DFT results

Q: What does DFT-r2SCAN give for an In atom (with a share of the trapped electrons; neighbours O at 2.16, 2.34 and 2.46 Å; nearest metal Zn at 2.99 Å; 2.49 Å from the defect) at interstitial H (charge -1; as a hydroxyl; nearest metals Ga at 2.4 Å, In at 2.5 Å, In at 2.6 Å, In at 2.8 Å and Ga at 3.0 Å) in low-density amorphous structure of InGaZnO4 at 4.75 grams per cubic centimetre (remark: a learned potential made the glass; it may ionize in a larger cell; metals trap two of the electrons, and in HSE06 such forms are almost never as stable as charge +1)?
A: The gain of s electrons in the atom's sphere (relative to the same atom without the defect) is 0.35.